Simulation summary

compound  system  theory  remark  result
InGaZnO₄ (amorphous, quench rate = 270 K/ps)  O atom (bonded to 2 In and 1 Ga at 1.84 to 2.14 Å), no defects, quench #5  HSE06 on r2SCAN geometries  such values missed their lab check; a learned potential made the glass  NQCC C_Q for ¹⁷O 6.35 MHz
amorphous SiO₂ with 4.1×10¹⁴ OH/cm²  reaction O-H* + Hf(NMe2)4 → O-Hf(NMe2)3* + HNMe2 (Hf(NMe2)4 = tetrakis(dimethylamido)hafnium) at a full inhibitor layer of butyltrihydroxysilane (bound by Si(nBu)(OH)3 + H* → SiC4H11O2* + H2O; 2.8 per nm²), 1.45 nm² slab cell, gas phase at 10 Pa  transition-state theory on optB88-vdW//r2SCAN+rVV10  not checked against measurements; an unconfirmed saddle; one patch of a glass that a learned potential made; the separated products may be too high; the slab has a lower form; with estimated vibrations  log10 of the net turnover frequency in s⁻¹ at 150 °C, neglecting competing reactions 1.0; log10 of the net turnover frequency in s⁻¹ at 250 °C, neglecting competing reactions 0.1; log10 of the net turnover frequency in s⁻¹ at 350 °C, neglecting competing reactions -0.8